Computed values

Compound  Symmetry  System  Theory  Remark  Result
ZrSiO4  I41/amd  Al on Si's site next to P on Si's site, in its lowest form at each charge  HSE06 hybrid DFT  the supercell may bias an open shell's anisotropy; not checked against measurements  lowest eigenvalue of the elastic dipole tensor in charge state +1, with the Fermi level at the VBM (positive for lattice expansion) 1.3 eV; intermediate principal double-force moment of the defect (elastic dipole, positive = expansive), charge +1, Fermi level at the top of the valence band 6.2 eV; P1 in the +1 charge state for EF = Ev (elastic dipole principal values ordered P1 ≥ P2 ≥ P3, positive for dilatation of the crystal) 8.5 eV
α-quartz GeO2  P3121, trigonal  Al-H pair (Al_Ge–H_i), energetically preferred configuration in each charge state  DD-r²SCAN  not checked against measurements  lowest eigenvalue of the elastic dipole tensor in charge state 0 (positive for lattice expansion) -0.5 eV; second-largest principal component of the elastic dipole tensor for charge state 0 (positive if the defect expands the lattice) 1.0 eV; largest principal value of the elastic dipole tensor in charge state 0 (positive for lattice expansion) 3.3 eV
monoclinic ZrO2  P21/c, monoclinic  Al-Sr pair (AlZr–SrZr), energetically preferred configuration in each charge state  HSE06 hybrid DFT  not checked against measurements  lowest eigenvalue of the elastic dipole tensor in charge state -3, with the Fermi level at the VBM (positive for lattice expansion) 1.5 eV; intermediate principal double-force moment of the defect (elastic dipole, positive = expansive), charge -3, Fermi level at the top of the valence band 5.4 eV; P1 in the -3 charge state for EF = Ev (elastic dipole principal values ordered P1 ≥ P2 ≥ P3, positive for dilatation of the crystal) 25.3 eV
ZB InP  -  Si-vacancy pair (SiIn–VIn), energetically preferred configuration in each charge state  DD-r²SCAN  -  lowest eigenvalue of the elastic dipole tensor in charge state -1, with the Fermi level at the VBM (positive for lattice expansion) -18.0 eV; intermediate principal double-force moment of the defect (elastic dipole, positive = expansive), charge -1, Fermi level at the top of the valence band -14.0 eV; P1 in the -1 charge state for EF = Ev (elastic dipole principal values ordered P1 ≥ P2 ≥ P3, positive for dilatation of the crystal) -11.3 eV
cassiterite (SnO2)  -  Ca substituting for Sn (CaSn), energetically preferred configuration in each charge state  HSEsol  the supercell may bias an open shell's anisotropy; not checked against measurements  lowest eigenvalue of the elastic dipole tensor in charge state -1, with the Fermi level at the VBM (positive for lattice expansion) 15.4 eV; intermediate principal double-force moment of the defect (elastic dipole, positive = expansive), charge -1, Fermi level at the top of the valence band 15.7 eV; P1 in the -1 charge state for EF = Ev (elastic dipole principal values ordered P1 ≥ P2 ≥ P3, positive for dilatation of the crystal) 18.1 eV
Si2N2O  Cmc21  F on O's site next to N on O's site, in its lowest form at each charge  HSE06 hybrid DFT  not checked against measurements  lowest eigenvalue of the elastic dipole tensor in charge state 0 (positive for lattice expansion) 1.3 eV; second-largest principal component of the elastic dipole tensor for charge state 0 (positive if the defect expands the lattice) 3.1 eV; largest principal value of the elastic dipole tensor in charge state 0 (positive for lattice expansion) 5.5 eV
zinc-blende GaAs  F-43m, cubic  Pd substituting for Ga (PdGa), energetically preferred configuration in each charge state  r2SCAN meta-GGA  the spin is unsure  lowest eigenvalue of the elastic dipole tensor in charge state +1, with the Fermi level at the VBM (positive for lattice expansion) -3.0 eV; intermediate principal double-force moment of the defect (elastic dipole, positive = expansive), charge +1, Fermi level at the top of the valence band 1.8 eV; P1 in the +1 charge state for EF = Ev (elastic dipole principal values ordered P1 ≥ P2 ≥ P3, positive for dilatation of the crystal) 1.8 eV
Si-I  -  Bi-F pair (Bi_Si–F_i), energetically preferred configuration in each charge state  DD-r²SCAN  the pair may not be bound  lowest eigenvalue of the elastic dipole tensor in charge state +2, with the Fermi level at the VBM (positive for lattice expansion) 13.9 eV; intermediate principal double-force moment of the defect (elastic dipole, positive = expansive), charge +2, Fermi level at the top of the valence band 13.9 eV; P1 in the +2 charge state for EF = Ev (elastic dipole principal values ordered P1 ≥ P2 ≥ P3, positive for dilatation of the crystal) 26.0 eV
beta-Ga2O3  C2/m, monoclinic  Ge-N pair (GeGa–NO), energetically preferred configuration in each charge state  DD-r²SCAN  the supercell may bias an open shell's anisotropy; not checked against measurements  lowest eigenvalue of the elastic dipole tensor in charge state +1, with the Fermi level at the VBM (positive for lattice expansion) -1.0 eV; intermediate principal double-force moment of the defect (elastic dipole, positive = expansive), charge +1, Fermi level at the top of the valence band 1.9 eV; P1 in the +1 charge state for EF = Ev (elastic dipole principal values ordered P1 ≥ P2 ≥ P3, positive for dilatation of the crystal) 2.4 eV
alpha-Al2O3  R-3c  C on O's site next to N on O's site, in its lowest form at each charge  r2SCAN meta-GGA  the supercell may bias an open shell's anisotropy; not checked against measurements  lowest eigenvalue of the elastic dipole tensor in charge state 0 (positive for lattice expansion) 0.2 eV; second-largest principal component of the elastic dipole tensor for charge state 0 (positive if the defect expands the lattice) 11.6 eV; largest principal value of the elastic dipole tensor in charge state 0 (positive for lattice expansion) 20.3 eV
m-HfO2  -  Al-Ta pair (AlHf–TaHf), energetically preferred configuration in each charge state  DD-r²SCAN  not checked against measurements  lowest eigenvalue of the elastic dipole tensor in charge state 0 (positive for lattice expansion) -20.3 eV; second-largest principal component of the elastic dipole tensor for charge state 0 (positive if the defect expands the lattice) -11.9 eV; largest principal value of the elastic dipole tensor in charge state 0 (positive for lattice expansion) -6.0 eV
cubic CaF2  -  Zn-vacancy pair (ZnCa–VCa), lowest-energy structure on the migration pathway  r2SCAN meta-GGA  a rival form or path lies close; not checked against measurements  lowest eigenvalue of the elastic dipole tensor in charge state -2, with the Fermi level at the VBM (positive for lattice expansion) 3.6 eV; intermediate principal double-force moment of the defect (elastic dipole, positive = expansive), charge -2, Fermi level at the top of the valence band 5.3 eV; P1 in the -2 charge state for EF = Ev (elastic dipole principal values ordered P1 ≥ P2 ≥ P3, positive for dilatation of the crystal) 7.5 eV
CuAu-I ordered In0.5Ga0.5As  P-4m2, tetragonal  Te-vacancy pair (TeAs–VIn), atomically ordered alloy, global-minimum geometry for each charge state q  DD-r²SCAN  not checked against measurements  lowest eigenvalue of the elastic dipole tensor in charge state -2, with the Fermi level at the VBM (positive for lattice expansion) -8.9 eV; intermediate principal double-force moment of the defect (elastic dipole, positive = expansive), charge -2, Fermi level at the top of the valence band -7.6 eV; P1 in the -2 charge state for EF = Ev (elastic dipole principal values ordered P1 ≥ P2 ≥ P3, positive for dilatation of the crystal) -1.2 eV
wurtzite GaN  P63mc, hexagonal  Ca-Fe pair (CaGa–FeGa), energetically preferred configuration in each charge state  HSEsol  not checked against measurements  lowest eigenvalue of the elastic dipole tensor in charge state -1, with the Fermi level at the VBM (positive for lattice expansion) 13.6 eV; intermediate principal double-force moment of the defect (elastic dipole, positive = expansive), charge -1, Fermi level at the top of the valence band 15.6 eV; P1 in the -1 charge state for EF = Ev (elastic dipole principal values ordered P1 ≥ P2 ≥ P3, positive for dilatation of the crystal) 16.1 eV
wurtzite AlN  P63mc, hexagonal  Hf-Hf pair (HfAl–HfAl), energetically preferred configuration in each charge state  DD-r²SCAN  the spin is unsure; not checked against measurements  lowest eigenvalue of the elastic dipole tensor in charge state 0 (positive for lattice expansion) 16.5 eV; second-largest principal component of the elastic dipole tensor for charge state 0 (positive if the defect expands the lattice) 25.2 eV; largest principal value of the elastic dipole tensor in charge state 0 (positive for lattice expansion) 33.3 eV
4H-SiC  P63mc  B on Si's site next to Mg on Si's site, in its lowest form at each charge  HSE06 hybrid DFT  the spin is unsure; not checked against measurements  lowest eigenvalue of the elastic dipole tensor in charge state -1, with the Fermi level at the VBM (positive for lattice expansion) -3.0 eV; intermediate principal double-force moment of the defect (elastic dipole, positive = expansive), charge -1, Fermi level at the top of the valence band 0.3 eV; P1 in the -1 charge state for EF = Ev (elastic dipole principal values ordered P1 ≥ P2 ≥ P3, positive for dilatation of the crystal) 6.6 eV
zinc-blende GaSb  -  Cr substituting for Ga (CrGa), energetically preferred configuration in each charge state  DD-r²SCAN  not checked against measurements  lowest eigenvalue of the elastic dipole tensor in charge state 0 (positive for lattice expansion) -1.7 eV; second-largest principal component of the elastic dipole tensor for charge state 0 (positive if the defect expands the lattice) -0.9 eV; largest principal value of the elastic dipole tensor in charge state 0 (positive for lattice expansion) 5.1 eV
rhombohedral LaAlO3  R-3c, rhombohedral  Sb at an interstitial site (Sb_i), lowest-energy structure on the migration pathway  r2SCAN meta-GGA  rough, as the host's stress is far from linear; a rival form or path lies close; not checked against measurements  lowest eigenvalue of the elastic dipole tensor in charge state +3, with the Fermi level at the VBM (positive for lattice expansion) 33.5 eV; intermediate principal double-force moment of the defect (elastic dipole, positive = expansive), charge +3, Fermi level at the top of the valence band 33.9 eV; P1 in the +3 charge state for EF = Ev (elastic dipole principal values ordered P1 ≥ P2 ≥ P3, positive for dilatation of the crystal) 59.4 eV
HfSiO4  I41/amd, tetragonal  La-Ti pair (LaHf–TiHf), energetically preferred configuration in each charge state  r2SCAN meta-GGA  the supercell may bias an open shell's anisotropy; not checked against measurements  lowest eigenvalue of the elastic dipole tensor in charge state 0 (positive for lattice expansion) 14.2 eV; second-largest principal component of the elastic dipole tensor for charge state 0 (positive if the defect expands the lattice) 18.3 eV; largest principal value of the elastic dipole tensor in charge state 0 (positive for lattice expansion) 22.0 eV
beta-Si3N4  -  C-Ge pair (CSi–GeSi), energetically preferred configuration in each charge state  r2SCAN meta-GGA  not checked against measurements  lowest eigenvalue of the elastic dipole tensor in charge state -2, with the Fermi level at the VBM (positive for lattice expansion) -0.9 eV; intermediate principal double-force moment of the defect (elastic dipole, positive = expansive), charge -2, Fermi level at the top of the valence band 0.4 eV; P1 in the -2 charge state for EF = Ev (elastic dipole principal values ordered P1 ≥ P2 ≥ P3, positive for dilatation of the crystal) 15.2 eV
wurtzite ZnO  P63mc  Ag on Zn's site next to Si on Zn's site, in its lowest form at each charge  HSE06 hybrid DFT  not checked against measurements  lowest eigenvalue of the elastic dipole tensor in charge state +2, with the Fermi level at the VBM (positive for lattice expansion) 1.6 eV; intermediate principal double-force moment of the defect (elastic dipole, positive = expansive), charge +2, Fermi level at the top of the valence band 7.3 eV; P1 in the +2 charge state for EF = Ev (elastic dipole principal values ordered P1 ≥ P2 ≥ P3, positive for dilatation of the crystal) 10.7 eV